Relaxed structures from a DFT study of interstitial O near the interface of Hf0.5Zr0.5O2/SiO2 on Si(001)

They can include metastable forms and reference structures, such as a clean host or a free molecule. Learned potentials proposed many of the starting structures, and made any amorphous part.

A periodic cell (H4Hf17O131Si122Zr16, charge -1, net moment 1 μB), relaxed in r2SCAN:
290
Lattice="10.8885 0 0 0 10.8885 0 1.0861 -0.355 38.0228" pbc="T T T"
O 2.851 2.749 0.193
O 8.312 8.136 0.23
Si 9.467 9.28 0.238
Si 4.037 3.869 0.281
Si 1.591 1.743 0.424
Si 2.01 7.058 0.359
Si 4.109 9.409 0.421
Si 7.203 6.98 0.486
Si 7.515 1.81 0.559
Si 9.188 3.595 0.603
Si 0.246 8.161 1.535
Si 2.83 0.069 1.627
Si 8.494 0.036 1.711
Si 5.681 2.797 1.656
Si 3.033 5.481 1.722
Si 5.637 8.209 1.745
Si 8.311 5.399 1.802
Si 0.1 2.78 1.865
Si 4.275 1.398 2.982
Si 9.787 6.814 2.996
Si 1.527 9.545 3
Si 7.039 9.592 3.043
Si 1.563 4.178 3.072
Si 4.341 6.824 3.131
Si 9.779 1.312 3.202
Si 6.927 4.122 3.164
Si 5.633 0.046 4.391
Si 2.929 2.759 4.386
Si 0.214 5.51 4.447
Si 2.91 8.209 4.397
Si 8.405 8.186 4.376
Si 0.256 -0.035 4.502
Si 8.346 2.726 4.455
Si 5.643 5.487 4.543
Si 1.603 1.393 5.797
Si 6.976 1.384 5.796
Si 4.248 4.103 5.814
Si 9.731 4.115 5.785
Si 1.565 6.866 5.793
Si 7.055 6.858 5.812
Si 9.732 9.519 5.806
Si 4.283 9.565 5.771
Si 8.357 0.018 7.134
Si 0.21 2.751 7.149
Si 2.949 0.041 7.176
Si 5.631 2.752 7.16
Si 2.904 5.492 7.155
Si 8.389 5.473 7.18
Si 5.659 8.214 7.154
Si 11.089 8.181 7.182
Si 4.304 1.404 8.546
Si 9.709 1.387 8.495
Si 1.552 4.139 8.514
Si 6.994 4.108 8.517
Si 4.291 6.832 8.508
Si 1.565 9.554 8.515
Si 7.019 9.572 8.524
Si 9.736 6.833 8.558
Si 11.049 0.005 9.856
Si 5.686 0.053 9.901
Si 8.341 2.733 9.884
Si 2.941 2.808 9.87
Si 5.643 5.472 9.891
Si 11.085 5.466 9.917
Si 2.946 8.204 9.88
Si 8.358 8.203 9.908
Si 1.543 1.407 11.108
Si 9.667 4.114 11.235
Si 1.578 6.848 11.239
Si 4.347 9.556 11.223
Si 7.017 1.389 11.322
Si 4.31 4.131 11.3
Si 6.98 6.843 11.255
Si 9.694 9.57 11.294
Si 2.957 0.111 12.44
Si 11.035 2.676 12.493
Si 2.956 5.541 12.637
Si 8.314 5.484 12.638
Si 11.098 8.201 12.607
Si 8.321 -0.006 12.743
Si 5.671 2.765 12.706
Si 5.676 8.21 12.677
Si 1.52 4.069 13.738
Si 1.652 9.635 13.77
Si 4.275 1.332 13.962
Si 9.743 1.368 13.997
Si 9.727 6.849 13.962
Si 6.983 4.155 14.097
Si 4.235 6.953 14.078
Si 6.995 9.514 14.2
Si 2.621 2.546 15.103
Si 10.939 5.22 15.112
Si 0.534 0.209 15.221
Si 8.672 2.993 15.345
Si 3.268 8.814 15.267
Si 5.097 10.443 15.299
Si 5.812 5.81 15.416
Si 8.25 7.882 15.519
O 1.556 1.415 15.611
O 9.837 4.119 15.645
O 7.061 6.799 15.745
H 0.868 5.855 16.166
O 3.069 3.358 16.417
O 8.063 2.243 16.592
O 11.195 10.246 16.587
H 5.38 -0.003 16.691
O 2.479 8.668 16.706
O 5.068 5.587 16.831
O 8.912 8.123 16.985
O 6.266 3.479 17.638
Si 1.272 9.363 17.588
O 10.004 5.901 17.904
Si 2.565 3.407 17.976
O 1.047 3.994 18.017
Si 7.676 2.739 18.248
Si 5.273 4.642 18.153
Si 9.785 7.474 18.23
O 11.23 8.216 18.217
O 9.274 3.393 18.315
O 2.66 1.909 18.552
Si 10.444 4.456 18.572
O 7.346 1.184 18.69
O 3.756 4.274 18.653
O 1.962 10.28 18.708
O 5.989 5.387 19.402
Si 2.075 0.785 19.553
O 9.036 7.672 19.657
O 7.392 3.278 19.847
O 0.591 1.298 19.936
O 6.71 9.891 19.86
Si 7.511 0.415 20.097
O 10.653 4.763 20.135
O 9.138 0.287 20.283
Si 6.638 4.461 20.602
O 2.969 0.6 20.87
Si 10.337 1.034 21.031
Si 9.308 8.058 21.234
O 10.582 8.966 21.337
Hf 6.075 8.872 21.404
O 5.404 3.952 21.546
O 6.356 6.954 21.493
O 7.072 0.972 21.568
O 7.826 4.94 21.604
O 3.472 5.744 21.736
O 10.017 2.436 21.86
Zr 9.837 4.496 21.863
O 4.166 8.306 22.049
O 8.029 8.738 22.063
O 2.927 3.149 22.22
O 9.528 6.71 22.187
O 1.621 7.604 22.188
O 10.891 0.252 22.346
Si 4.031 4.322 22.28
Si 3.105 7.149 22.438
O 5.189 10.439 22.633
Hf 3.244 1 22.793
O 11.396 4.819 23.121
Zr 7.519 6.558 23.075
Zr 0.706 9.188 23.07
O 2.521 9.988 23.318
Hf 6.597 0.851 23.509
O 4.951 2.001 23.632
O 1.614 1.786 23.694
Hf 10.453 1.522 23.944
O 3.916 4.555 23.941
O 8.422 1.931 23.983
O 8.968 4.729 23.97
O 6.509 5 23.954
O 3.352 7.153 24.123
O 5.886 7.606 24.102
Zr 4.451 9.172 24.145
Hf 1.896 3.796 24.183
Zr 10.403 6.042 24.708
O 11.473 7.845 24.683
O 8.661 7.351 24.779
O 6.323 10.146 24.835
O 10.658 10.631 24.787
O 3.748 0.328 25.101
Zr 7.58 3.594 25.06
Hf 5.09 5.953 25.065
O 11.035 3.044 25.267
O 1.376 5.465 25.476
O 6.619 1.664 25.576
Zr 4.581 2.24 25.75
O 2.716 2.998 25.939
Hf 2.137 7.292 26.026
O 5.63 4.021 26.062
O 3.701 8.752 26.071
O 6.666 6.31 26.453
O 8.644 9.717 26.543
O 3.757 6.021 26.574
O 9.793 5.997 26.628
Zr 6.866 -0.237 26.736
Hf 8.31 7.548 26.742
Hf 10.545 10.419 26.806
O 1.469 0.777 26.935
O 1.276 9.112 26.915
Zr 3.052 10.474 26.928
O 8.023 3.737 26.99
O 9.939 1.455 27.096
Hf 0.935 2.718 27.157
O 4.728 0.901 27.4
O 6.476 8.85 27.604
Zr 6.503 4.904 27.97
O 1.854 6.838 28.09
O 9.975 7.917 28.073
O 7.3 1.106 28.238
O 10.409 3.905 28.253
Hf 8.893 2.488 28.443
O 2.244 3.746 28.379
Zr 3.355 5.469 28.539
O 4.891 3.661 28.578
O 8.052 6.13 28.628
Hf 9.978 5.863 28.765
O 5.198 6.413 28.942
O 2.799 9.668 28.926
O 10.614 10.327 28.932
Zr 11.716 8.503 29.019
Zr 5.609 1.838 29.254
Hf 5.772 8.346 29.426
O 0.907 1.856 29.462
O 7.296 3.421 29.485
O 5.395 10.473 29.753
O 3.717 1.476 29.972
O 11.051 6.935 30.203
Hf 2.361 2.951 30.258
O 9.246 1.843 30.36
O 7.38 8.22 30.437
O 2.862 5.1 30.453
Hf 3.575 10.338 30.582
Zr 10.885 0.473 30.654
O 9.552 4.626 30.826
O 4.419 8.462 30.981
O 0.953 9.35 30.965
O 5.856 2.46 31.348
Zr 7.927 3.218 31.468
O 1.98 0.839 31.711
O 1.063 3.653 31.75
Si 10.588 4.479 32.037
Si 7.713 8.415 31.999
O 3.52 3.365 32.141
O 7.089 4.932 32.167
Hf 11.166 7.846 32.176
O 2.397 7.207 32.346
O 9.174 7.863 32.286
O 9.895 0.086 32.404
O 7.463 9.959 32.404
Zr 2.518 5.166 32.53
Si 4.84 2.586 32.604
O 11.227 5.8 32.704
O 7.823 1.71 32.773
O 6.518 7.596 32.84
O 3.241 9.832 32.812
Si 8.417 0.238 33.023
O 4.746 5.944 33.049
Hf 4.074 7.95 33.003
Si 2.769 0.465 33.093
O 4.271 1.131 33.063
O 9.791 3.583 33.179
Si 6.392 5.947 33.17
O 5.439 3.328 33.943
O 11.216 8.695 34.001
O 1.939 0.77 34.422
O 2.434 5.204 34.522
O 7.201 5.843 34.598
O 8.257 0.051 34.658
Si 9.997 3.437 34.818
O 3.435 7.63 34.905
O 11.517 2.882 35.197
O 8.812 2.506 35.38
O 9.646 4.905 35.4
O 9.277 7.464 35.352
Si 10.777 8.136 35.426
Si 1.964 1.952 35.531
O 3.491 2.547 35.465
Si 5.116 2.807 35.455
Si 8.498 6.059 35.55
Si 2.462 6.474 35.511
Si 7.817 1.246 35.642
O 6.207 1.588 35.638
O 11.848 7.001 35.861
O 5.441 3.817 36.712
O 10.806 9.236 36.676
O 1.869 1.269 37.013
O 2.898 5.904 36.991
O 7.873 6.007 37.064
O 8.151 0.787 37.159
H 5.843 9.632 37.239
H 10.784 3.682 37.315
O 4.109 7.921 37.986

A periodic cell (H4Hf17O131Si122Zr16), relaxed in HSE06:
290
Lattice="10.8885 0 0 0 10.8885 0 1.0861 -0.355 38.0228" pbc="T T T"
O 2.851 2.721 0.169
O 8.316 8.113 0.225
Si 4.028 3.844 0.301
Si 9.461 9.263 0.275
Si 1.592 1.722 0.428
Si 2.004 7.05 0.384
Si 4.099 9.39 0.432
Si 7.2 6.97 0.506
Si 7.505 1.794 0.587
Si 9.17 3.569 0.627
Si 0.238 8.141 1.549
Si 2.821 0.049 1.628
Si 8.478 0.012 1.722
Si 5.666 2.774 1.666
Si 3.021 5.457 1.724
Si 5.627 8.19 1.748
Si 8.3 5.381 1.807
Si 0.095 2.754 1.859
Si 4.262 1.374 2.984
Si 9.777 6.79 3
Si 1.52 9.526 3.003
Si 7.025 9.568 3.05
Si 1.551 4.154 3.071
Si 4.335 6.798 3.13
Si 9.775 1.288 3.197
Si 6.916 4.101 3.164
Si 5.618 0.021 4.383
Si 2.916 2.735 4.375
Si 8.338 2.701 4.437
Si 0.202 5.483 4.438
Si 2.902 8.183 4.383
Si 8.393 8.16 4.366
Si 5.633 5.462 4.535
Si 0.245 10.829 4.494
Si 1.593 1.368 5.783
Si 6.966 1.36 5.777
Si 4.236 4.077 5.797
Si 9.719 4.087 5.769
Si 1.554 6.841 5.776
Si 7.045 6.832 5.8
Si 4.271 9.538 5.758
Si 9.72 9.492 5.791
Si 8.346 -0.007 7.102
Si 5.618 2.725 7.13
Si 11.086 2.722 7.122
Si 2.893 5.466 7.124
Si 5.646 8.186 7.128
Si 2.936 0.013 7.152
Si 8.377 5.444 7.155
Si 11.078 8.153 7.155
Si 4.292 1.378 8.515
Si 9.699 1.355 8.463
Si 1.542 4.11 8.477
Si 6.981 4.077 8.486
Si 4.275 6.805 8.476
Si 9.726 6.803 8.527
Si 1.552 9.526 8.488
Si 7.009 9.545 8.489
Si 11.035 -0.026 9.816
Si 8.329 2.699 9.835
Si 2.925 2.779 9.826
Si 5.626 5.441 9.841
Si 2.93 8.173 9.839
Si 5.674 0.022 9.85
Si 11.079 5.434 9.869
Si 8.349 8.178 9.861
Si 1.528 1.377 11.067
Si 4.289 4.103 11.249
Si 9.666 4.075 11.177
Si 1.56 6.816 11.198
Si 6.965 6.817 11.193
Si 4.33 9.534 11.172
Si 7.009 1.349 11.268
Si 9.685 9.536 11.255
Si 2.937 0.074 12.379
Si 11.022 2.645 12.436
Si 8.32 5.463 12.532
Si 5.651 2.723 12.62
Si 2.938 5.513 12.582
Si 5.66 8.186 12.598
Si 11.084 8.165 12.561
Si 8.308 -0.044 12.687
Si 1.504 4.038 13.691
Si 1.639 9.598 13.73
Si 4.262 1.3 13.889
Si 9.738 1.321 13.949
Si 9.7 6.805 13.907
Si 6.99 4.126 13.967
Si 4.23 6.933 14.005
Si 6.982 9.465 14.134
Si 2.606 2.498 15.019
Si 10.9 5.172 15.045
Si 0.531 0.173 15.152
Si 8.661 2.984 15.187
Si 5.828 5.765 15.238
Si 3.267 8.782 15.196
Si 5.08 10.399 15.203
Si 8.212 7.825 15.45
O 1.543 1.383 15.553
O 9.796 4.087 15.647
O 7.025 6.749 15.759
H 0.79 5.806 16.13
O 3.045 3.272 16.374
O 8.029 2.291 16.524
H 5.352 -0.055 16.603
O 5.038 5.342 16.598
O 11.213 10.262 16.571
O 2.508 8.679 16.677
O 8.9 8.084 16.928
Si 1.301 9.373 17.534
Si 2.543 3.345 17.905
Si 7.807 2.801 18.046
O 6.464 3.712 18.032
O 1.029 3.953 17.991
O 10.026 5.927 17.988
Si 5.2 4.717 18.059
Si 9.794 7.519 18.174
O 11.239 8.241 18.183
O 9.227 3.481 18.465
O 2.638 1.884 18.561
O 3.749 4.208 18.578
Si 10.497 4.496 18.605
O 1.968 10.25 18.72
O 7.411 1.581 19.003
O 5.626 5.811 19.189
Si 2.068 0.755 19.549
O 9.046 7.8 19.61
O 0.571 1.255 19.933
O 6.656 10.152 20.026
O 10.785 4.721 20.169
Si 7.512 0.631 20.296
O 9.108 0.348 20.486
O 7.664 4.669 20.478
Si 6.166 5.365 20.637
O 2.946 0.621 20.894
Si 10.398 1.067 21.107
Si 9.24 8.037 21.209
O 5.247 4.263 21.397
Hf 6.018 8.866 21.354
O 6.349 6.726 21.47
O 10.404 8.999 21.598
O 7.058 1.279 21.692
O 3.248 5.811 21.741
O 10.107 2.466 21.945
O 7.858 4.514 21.911
Zr 9.939 4.537 21.883
O 9.397 6.615 22.028
O 4.17 8.279 21.955
O 7.887 8.574 22.024
O 2.887 3.184 22.234
O 1.571 7.736 22.212
Si 3.896 4.422 22.252
O 11.027 0.31 22.397
Si 3.037 7.239 22.449
O 5.427 10.314 22.64
Hf 3.18 1.063 22.815
O 11.395 4.865 23.211
Zr 0.707 9.263 23.174
Zr 7.63 6.545 23.279
O 2.607 10.003 23.333
Hf 6.612 0.889 23.589
O 4.918 1.967 23.637
O 1.637 1.845 23.783
O 3.897 4.64 23.906
Hf 10.477 1.574 24.011
O 8.957 4.86 24.046
O 6.514 5.022 23.974
O 8.455 1.962 24.07
O 3.362 7.247 24.115
O 5.915 7.603 24.056
Zr 4.479 9.217 24.19
Hf 1.914 3.845 24.277
O 11.489 7.857 24.738
O 10.678 -0.231 24.813
Zr 10.454 6.049 24.843
O 8.714 7.396 24.815
O 6.278 10.176 24.947
O 3.753 0.344 25.141
Zr 7.569 3.622 25.101
Hf 5.09 5.971 25.076
O 11.05 3.1 25.325
O 1.422 5.503 25.548
O 6.612 1.705 25.59
Zr 4.584 2.222 25.796
O 2.752 3.034 25.981
O 5.624 4.039 26.04
Hf 2.183 7.347 26.085
O 3.743 8.792 26.1
O 6.698 6.319 26.436
O 3.787 6.066 26.588
O 8.66 9.756 26.577
O 9.81 6.025 26.703
Zr 6.874 -0.235 26.82
Hf 8.321 7.588 26.836
O 1.493 0.802 26.938
O 1.301 9.145 26.948
Hf 10.565 10.46 26.858
O 8.023 3.773 26.999
Zr 3.056 10.495 26.983
O 9.964 1.49 27.127
Hf 0.954 2.738 27.244
O 4.741 0.914 27.419
O 6.553 8.836 27.644
Zr 6.515 4.936 27.977
O 1.933 6.91 28.131
O 9.982 7.941 28.127
O 7.304 1.153 28.251
O 10.412 3.941 28.287
O 2.268 3.788 28.407
Hf 8.902 2.521 28.478
O 4.931 3.681 28.56
Zr 3.378 5.499 28.579
O 8.039 6.191 28.628
Hf 9.967 5.883 28.852
O 5.223 6.422 28.941
O 10.64 10.354 28.945
O 2.795 9.726 28.965
Zr 0.84 8.529 29.066
Zr 5.63 1.893 29.286
O 0.937 1.884 29.445
O 7.321 3.469 29.499
Hf 5.8 8.351 29.474
O 5.43 10.484 29.727
O 3.758 1.515 29.979
O 11.091 6.948 30.213
Hf 2.381 2.978 30.292
O 9.28 1.885 30.363
O 2.915 5.109 30.463
O 7.401 8.224 30.473
Hf 3.635 10.376 30.605
Zr 10.908 0.501 30.674
O 9.566 4.674 30.841
O 4.446 8.494 30.989
O 0.911 9.372 30.98
O 5.866 2.511 31.348
Zr 7.939 3.257 31.503
O 1.986 0.864 31.691
O 1.076 3.696 31.742
Si 7.738 8.425 32.035
Si 10.603 4.51 32.057
O 3.523 3.388 32.154
O 7.097 4.953 32.181
Hf 11.184 7.874 32.235
O 9.197 7.866 32.293
O 9.905 0.124 32.383
O 2.422 7.226 32.352
O 7.494 9.972 32.408
Si 4.846 2.609 32.613
Zr 2.535 5.196 32.561
O 7.834 1.723 32.732
O 11.255 5.824 32.714
O 3.239 9.853 32.785
O 6.537 7.615 32.863
Si 8.433 0.262 33.026
O 4.279 1.131 32.995
Hf 4.086 7.97 33.046
Si 2.771 0.486 33.083
O 4.764 5.975 33.053
O 9.801 3.606 33.175
Si 6.408 5.966 33.197
O 5.441 3.327 33.95
O 11.205 8.726 34.028
O 1.941 0.789 34.399
O 2.461 5.239 34.515
O 8.274 0.079 34.646
O 7.215 5.854 34.608
Si 10.009 3.446 34.832
O 3.443 7.649 34.909
O 11.531 2.889 35.181
O 9.285 7.465 35.348
O 3.499 2.536 35.434
O 8.817 2.512 35.351
O 9.652 4.913 35.392
Si 1.972 1.951 35.539
Si 5.123 2.8 35.474
Si 2.472 6.492 35.536
Si 10.773 8.151 35.461
O 6.219 1.585 35.612
Si 8.507 6.066 35.576
Si 7.829 1.257 35.655
O 11.855 7.012 35.832
O 5.441 3.798 36.724
O 10.809 9.229 36.705
O 1.88 1.255 36.999
O 2.892 5.913 36.995
O 7.877 6.006 37.07
O 8.162 0.803 37.158
H 5.83 9.607 37.244
H 10.732 3.628 37.316
O 4.098 7.907 37.99

A periodic cell (H4Hf17O131Si122Zr16), relaxed in HSE06:
290
Lattice="10.8885 0 0 0 10.8885 0 1.0861 -0.355 38.0228" pbc="T T T"
O 2.868 2.711 0.159
O 8.337 8.097 0.218
Si 4.041 3.839 0.292
Si 9.475 9.255 0.269
Si 1.608 1.714 0.425
Si 2.022 7.047 0.375
Si 4.122 9.381 0.429
Si 7.218 6.958 0.508
Si 7.521 1.788 0.577
Si 9.191 3.563 0.62
Si 0.261 8.142 1.546
Si 2.845 0.043 1.625
Si 8.499 0.009 1.715
Si 5.688 2.775 1.66
Si 3.042 5.456 1.717
Si 5.651 8.186 1.749
Si 8.326 5.374 1.808
Si 0.118 2.753 1.856
Si 4.29 1.372 2.982
Si 9.806 6.788 2.999
Si 1.547 9.523 3.004
Si 7.052 9.565 3.048
Si 1.577 4.152 3.068
Si 4.359 6.793 3.129
Si 9.801 1.284 3.193
Si 6.942 4.095 3.164
Si 5.651 0.023 4.383
Si 2.948 2.737 4.374
Si 8.37 2.698 4.438
Si 0.236 5.484 4.439
Si 2.934 8.183 4.385
Si 8.426 8.162 4.367
Si 5.664 5.463 4.537
Si 0.277 10.832 4.495
Si 1.628 1.371 5.784
Si 7.003 1.357 5.781
Si 4.27 4.078 5.801
Si 9.756 4.087 5.77
Si 1.59 6.84 5.78
Si 7.081 6.835 5.802
Si 4.308 9.539 5.76
Si 9.755 9.494 5.794
Si 8.386 -0.006 7.112
Si 0.239 2.729 7.128
Si 5.661 2.729 7.132
Si 2.933 5.471 7.134
Si 5.688 8.192 7.133
Si 2.977 0.02 7.152
Si 8.419 5.448 7.156
Si 0.229 8.157 7.158
Si 4.341 1.381 8.517
Si 9.742 1.363 8.469
Si 1.587 4.115 8.491
Si 7.024 4.085 8.488
Si 4.321 6.812 8.486
Si 9.77 6.805 8.531
Si 1.596 9.53 8.486
Si 7.053 9.545 8.505
Si 11.086 -0.018 9.815
Si 8.375 2.714 9.841
Si 2.989 2.79 9.832
Si 2.981 8.19 9.844
Si 5.721 0.032 9.864
Si 5.679 5.45 9.852
Si 11.126 5.447 9.883
Si 8.395 8.171 9.875
Si 1.596 1.38 11.058
Si 9.706 4.091 11.189
Si 1.621 6.832 11.205
Si 7.016 6.811 11.224
Si 4.38 9.544 11.192
Si 7.055 1.373 11.279
Si 4.354 4.115 11.269
Si 9.739 9.538 11.25
Si 2.997 0.095 12.399
Si 11.097 2.662 12.405
Si 3.011 5.539 12.593
Si 8.361 5.454 12.586
Si 5.709 8.191 12.62
Si 11.147 8.182 12.565
Si 8.362 -0.033 12.667
Si 5.717 2.747 12.662
Si 1.566 4.061 13.669
Si 1.706 9.61 13.746
Si 4.312 1.331 13.921
Si 9.83 1.318 13.888
Si 9.765 6.827 13.91
Si 7.047 4.117 14.07
Si 4.294 6.938 14.055
Si 7.036 9.497 14.126
Si 2.65 2.548 15.037
Si 10.971 5.188 15.034
Si 0.598 0.202 15.146
Si 8.791 2.933 15.183
Si 3.323 8.801 15.224
Si 5.137 10.419 15.218
Si 5.9 5.806 15.333
Si 8.291 7.886 15.432
O 1.592 1.424 15.556
O 9.892 4.077 15.627
O 7.125 6.798 15.75
H 0.869 5.801 16.126
O 3.029 3.364 16.39
O 8.35 2.107 16.536
H 5.424 -0.044 16.617
O 11.269 10.319 16.577
O 2.553 8.728 16.704
O 5.161 5.531 16.766
O 8.976 8.189 16.901
O 6.425 3.444 17.451
Si 1.354 9.446 17.554
Si 7.862 2.812 17.912
Si 2.575 3.428 17.942
Si 5.356 4.535 18.015
O 10.109 6.049 17.985
O 1.066 4.054 18.09
Si 9.831 7.63 18.172
O 11.271 8.356 18.24
O 9.156 3.688 18.378
O 2.652 1.963 18.59
O 3.86 4.214 18.578
Si 10.49 4.604 18.615
O 2.031 10.328 18.732
O 7.431 1.875 19.136
O 6.189 5.064 19.286
Si 2.094 0.826 19.576
O 9.026 7.898 19.577
O 0.584 1.307 19.942
O 6.592 10.403 19.88
O 10.651 4.775 20.206
Si 7.533 0.777 20.297
O 5.984 7.356 20.337
O 9.113 0.397 20.408
Si 6.381 4.862 20.849
O 2.954 0.676 20.93
Si 10.39 1.094 21.09
Si 9.053 8.049 21.184
Hf 5.867 9.168 21.192
O 7.8 4.324 21.305
O 6.219 6.447 21.425
O 5.178 4.014 21.512
O 3.311 5.857 21.712
O 7.102 1.233 21.77
O 10.184 8.958 21.761
Zr 9.737 4.526 21.874
O 7.64 8.582 21.948
O 10.063 2.467 21.955
O 9.137 6.607 21.968
O 1.58 7.814 22.136
O 4.183 8.369 22.095
O 2.76 3.228 22.273
Si 3.827 4.423 22.271
O 10.98 0.301 22.371
Si 3.03 7.277 22.43
O 5.132 10.577 22.659
Hf 3.194 1.086 22.875
O 11.275 4.868 23.22
Zr 11.535 9.27 23.172
Zr 7.538 6.757 23.385
O 2.519 10.054 23.409
Hf 6.489 0.969 23.65
O 4.857 2.114 23.749
O 1.566 1.83 23.808
O 6.437 5.125 23.802
O 3.782 4.696 23.909
Hf 10.416 1.587 23.989
O 8.834 4.957 23.992
O 8.374 2.076 24.08
O 3.29 7.257 24.109
O 5.847 7.667 24.139
Zr 4.408 9.274 24.172
Hf 1.832 3.837 24.25
O 11.444 7.839 24.703
O 10.58 -0.221 24.799
Zr 10.404 6.039 24.84
O 8.703 7.483 24.844
O 6.276 10.183 24.875
Zr 7.496 3.702 25.034
Hf 5.003 5.984 25.024
O 3.746 0.402 25.197
O 10.97 3.115 25.321
O 1.36 5.505 25.558
O 6.551 1.7 25.666
O 5.591 4.102 25.902
Zr 4.557 2.28 26.01
O 2.687 3.045 25.98
Hf 2.122 7.355 26.045
O 3.67 8.798 26.077
O 6.692 6.272 26.368
O 3.74 6.076 26.579
O 8.598 9.744 26.611
O 9.746 6.018 26.701
Hf 10.497 10.471 26.84
Zr 6.783 10.636 26.799
O 1.442 0.801 26.935
Hf 8.263 7.59 26.87
O 1.214 9.129 26.934
O 7.966 3.753 26.953
Zr 2.995 10.476 26.975
O 9.928 1.498 27.12
Hf 0.903 2.737 27.22
O 4.757 0.729 27.47
O 6.479 8.784 27.634
Zr 6.451 4.877 27.896
O 1.864 6.915 28.117
O 4.967 3.348 28.196
O 9.895 7.911 28.169
O 7.315 1.068 28.261
O 10.363 3.934 28.283
O 2.247 3.771 28.408
Hf 8.842 2.514 28.451
Zr 3.25 5.529 28.549
O 7.954 6.148 28.61
Hf 9.888 5.862 28.863
O 5.16 6.31 28.913
O 10.578 10.346 28.936
O 2.735 9.694 28.956
Zr 11.651 8.526 29.063
Zr 5.632 1.758 29.289
O 0.9 1.871 29.444
O 7.241 3.44 29.474
Hf 5.749 8.268 29.462
O 5.409 10.419 29.775
O 3.725 1.468 29.965
O 11.058 6.918 30.207
O 9.234 1.891 30.343
Hf 2.355 2.937 30.292
O 2.952 5.051 30.454
O 7.343 8.168 30.473
Hf 3.586 10.329 30.595
Zr 10.857 0.496 30.661
O 9.509 4.667 30.836
O 4.378 8.42 30.953
O 11.741 9.356 30.973
O 5.805 2.512 31.329
Zr 7.881 3.244 31.48
O 1.952 0.842 31.688
O 1.034 3.697 31.704
Si 10.557 4.493 32.044
Si 7.695 8.402 32.029
O 3.459 3.337 32.185
O 7.069 4.942 32.182
Hf 11.146 7.849 32.23
O 2.383 7.192 32.34
O 9.157 7.85 32.283
O 9.86 0.127 32.373
O 7.459 9.954 32.385
Si 4.807 2.581 32.614
Zr 2.492 5.165 32.553
O 7.775 1.706 32.705
O 11.21 5.801 32.712
O 3.21 9.823 32.76
O 6.497 7.601 32.87
Si 8.386 0.251 33.01
O 4.261 1.094 32.991
Hf 4.052 7.935 33.031
Si 2.748 0.459 33.075
O 4.736 5.948 33.057
O 9.778 3.574 33.163
Si 6.379 5.948 33.206
O 5.42 3.301 33.941
O 11.181 8.703 34.019
O 1.932 0.761 34.4
O 2.434 5.22 34.506
O 8.231 0.066 34.63
O 7.194 5.839 34.612
Si 9.992 3.422 34.819
O 3.411 7.633 34.892
O 11.513 2.861 35.17
O 8.798 2.491 35.337
O 9.268 7.448 35.344
O 3.483 2.524 35.428
O 9.635 4.892 35.377
Si 1.96 1.929 35.536
Si 5.106 2.787 35.471
Si 2.45 6.474 35.529
Si 10.756 8.133 35.456
O 6.2 1.572 35.62
Si 8.494 6.046 35.575
Si 7.809 1.24 35.654
O 11.833 6.989 35.827
O 5.435 3.796 36.71
O 10.807 9.217 36.694
O 1.883 1.242 37.001
O 2.89 5.911 36.987
O 7.882 5.987 37.076
O 8.163 0.791 37.153
H 5.855 9.599 37.243
H 10.751 3.629 37.309
O 4.124 7.897 37.977
